Simulation summary

orthorhombic Ti$_6$Co$_5$Ir (space group Immm) | PBEsol+DMFT | maximum long-time d-shell magnetic moment in the paramagnetic phase 0.535 μB | max. instantaneous d moment 1.617 μB | mass enhancement factor 1.661
rhombohedral Mo$_2$GaC (space group R3m), point defect Mn$_{Mo}$ (site 1 of 2), dopant: Mn, 7.14% | PBEsol+DMFT | maximum long-time d-shell magnetic moment in the paramagnetic phase 2.291 μB | max. instantaneous d moment 2.789 μB
L12-ordered CrPt$_3$, (311) slab, 3.5 Å slab | PBEsol+DMFT | maximum long-time d-shell magnetic moment in the paramagnetic phase 4.101 μB | max. instantaneous d moment 4.228 μB
rhombohedral Rh$_3$Co$_4$ (space group R3m) | PBEsol+DMFT | maximum long-time d-shell magnetic moment in the paramagnetic phase 0.951 μB | max. instantaneous d moment 1.704 μB
HfMoO4 (space group Cmmm), (100) surface, 10.0 Å film | PBEsol+DMFT | maximum long-time d-shell magnetic moment in the paramagnetic phase 2.223 μB | max. instantaneous d moment 2.540 μB
rhombohedral RhPdO$_2$ (space group R$\bar{3}$m), neutral point defect V$_{O}$, 28-atom simulation cell | PBEsol+DMFT | maximum long-time d-shell magnetic moment in the paramagnetic phase 0.131 μB | max. instantaneous d moment 1.146 μB
tetragonal LaTa$_2$Fe$_3$ (space group P4/mmm), (110) slab, 6.4 Å slab | PBEsol+DMFT | maximum long-time d-shell magnetic moment in the paramagnetic phase 1.179 μB | max. instantaneous d moment 2.058 μB | mass enhancement factor 2.003
tetragonal VRuCoGa (space group P4mm) | PBEsol+DMFT | maximum long-time d-shell magnetic moment in the paramagnetic phase 0.480 μB | max. instantaneous d moment 1.821 μB
tetragonal WCo$_2$Pt (space group I$\bar{4}$m2), (100) slab, 3.7 Å slab | PBEsol+DMFT | maximum long-time d-shell magnetic moment in the paramagnetic phase 1.536 μB | max. instantaneous d moment 1.860 μB | mass enhancement factor 3.985
tetragonal Sr$_3$Ni$_4$Sb$_4$ (space group I$\bar{4}$2m), point defect Ca$_{Sr}$, 1-in-9 replacement | PBEsol+DMFT | maximum long-time d-shell magnetic moment in the paramagnetic phase 0.111 μB | max. instantaneous d moment 0.968 μB
Ruddlesden–Popper Sr3V2O7 (space group I4/mmm) | PBEsol+DMFT | maximum long-time d-shell magnetic moment in the paramagnetic phase 0.446 μB | max. instantaneous d moment 1.574 μB | mass enhancement factor 1.695
rhombohedral TiTaC (space group R3m), point defect Sn$_{Ta}$ (site 1 of 2), 1-in-8 replacement | PBEsol+DMFT | maximum long-time d-shell magnetic moment in the paramagnetic phase 0.098 μB | max. instantaneous d moment 1.574 μB
monoclinic LaCoN$_3$ (space group C2/m) | PBEsol+DMFT | maximum long-time d-shell magnetic moment in the paramagnetic phase 0.113 μB | max. instantaneous d moment 1.371 μB
cubic TiNb$_3$CN$_3$ (space group Pm$\bar{3}$m), neutral point defect V$_{C}$, 32-atom simulation cell | PBEsol+DMFT | maximum long-time d-shell magnetic moment in the paramagnetic phase 0.098 μB | max. instantaneous d moment 1.631 μB
cubic Cs$_2$PbPdCl$_6$ (space group Fm$\bar{3}$m), point defect Cu$_{Pd}$, 1-in-4 replacement | PBEsol+DMFT | maximum long-time d-shell magnetic moment in the paramagnetic phase 1.326 μB | max. instantaneous d moment 1.508 μB
IrCoAl2 (space group P4/mmm), (110) surface, 8.3 Å film | PBEsol+DMFT | maximum long-time d-shell magnetic moment in the paramagnetic phase 0.369 μB | max. instantaneous d moment 1.421 μB | mass enhancement factor 1.474
Sr3Ni (space group P6322) | PBEsol+DMFT | maximum long-time d-shell magnetic moment in the paramagnetic phase 0.000 μB | max. instantaneous d moment 0.768 μB | mass enhancement factor 1.013
tetragonal FeCo$_5$Au$_2$N$_2$ (space group I4/mmm) | PBEsol+DMFT | maximum long-time d-shell magnetic moment in the paramagnetic phase 2.292 μB | max. instantaneous d moment 2.610 μB
tetragonal TaMoO$_4$ (space group I4$_1$md) | PBEsol+DMFT | maximum long-time d-shell magnetic moment in the paramagnetic phase 0.325 μB | max. instantaneous d moment 1.642 μB | mass enhancement factor 1.293
rhombohedral CaNiPt$_3$O$_8$ (space group R$\bar{3}$m), neutral point defect V$_{O}$ (next to 1 Ni and 2 Pt), 26-atom simulation cell | PBEsol+DMFT | maximum long-time d-shell magnetic moment in the paramagnetic phase 1.901 μB | max. instantaneous d moment 1.928 μB
monoclinic Ca$_2$MnSbO$_6$ (space group P2$_1$/m) | PBEsol+DMFT (remark: not the ground state) | maximum long-time d-shell magnetic moment in the paramagnetic phase 3.903 μB | max. instantaneous d moment 3.983 μB
rhombohedral Ru$_3$Co$_2$Ni$_2$ (space group R$\bar{3}$m) | PBEsol+DMFT | maximum long-time d-shell magnetic moment in the paramagnetic phase 0.532 μB | max. instantaneous d moment 1.613 μB | mass enhancement factor 1.699
tetragonal Cs$_2$NbCl$_4$Br$_2$ (space group I4/mmm) | PBEsol+DMFT | maximum long-time d-shell magnetic moment in the paramagnetic phase 0.924 μB | max. instantaneous d moment 1.610 μB
trigonal Fe$_2$Ni$_7$ (space group P$\bar{3}$1m) | PBEsol+DMFT | maximum long-time d-shell magnetic moment in the paramagnetic phase 2.238 μB | max. instantaneous d moment 2.581 μB
cubic IrRhZnSi (space group F$\bar{4}$3m), (110) slab, 4.2 Å slab | PBEsol+DMFT | maximum long-time d-shell magnetic moment in the paramagnetic phase 0.087 μB | max. instantaneous d moment 1.128 μB | mass enhancement factor 1.076
orthorhombic nickel diphosphide (space group Pnnm), point defect Co$_{Ni}$, 1-in-8 replacement | PBEsol+DMFT | maximum long-time d-shell magnetic moment in the paramagnetic phase 0.036 μB | max. instantaneous d moment 1.311 μB
cubic Rh$_2$NiAl (space group Fm$\bar{3}$m), point defect Pt$_{Ni}$, 1-in-8 replacement | PBEsol+DMFT | maximum long-time d-shell magnetic moment in the paramagnetic phase 0.573 μB | max. instantaneous d moment 1.184 μB
trigonal MoVSe$_2$Te$_2$ (space group P3m1), point defect Cr$_{V}$, 1-in-4 replacement | PBEsol+DMFT | maximum long-time d-shell magnetic moment in the paramagnetic phase 2.028 μB | max. instantaneous d moment 2.722 μB
rhombohedral chromium gallium carbide (space group R3m), (11$\bar{2}$0) slab, 4.2 Å slab | PBEsol+DMFT | maximum long-time d-shell magnetic moment in the paramagnetic phase 1.749 μB | max. instantaneous d moment 2.529 μB
cubic ScHfRhCo (space group F$\bar{4}$3m), (110) slab, 8.9 Å slab | PBEsol+DMFT | maximum long-time d-shell magnetic moment in the paramagnetic phase 0.283 μB | max. instantaneous d moment 1.471 μB | mass enhancement factor 1.273
tetragonal Hf$_4$NbN$_5$ (space group I4/m), neutral point defect V$_{Hf}$, 30-atom simulation cell | PBEsol+DMFT | maximum long-time d-shell magnetic moment in the paramagnetic phase 0.295 μB | max. instantaneous d moment 1.616 μB
Ca2MnO3 (space group Immm) | PBEsol+DMFT | maximum long-time d-shell magnetic moment in the paramagnetic phase 4.862 μB | max. instantaneous d moment 4.875 μB